Simulation summary

Within r²SCAN, AgRuTaO5 (P21/c, no. 14) is found to have a largest atomic moment of 1.19 μB and a lead of parallel spins over the best other order of -110 meV per magnetic atom.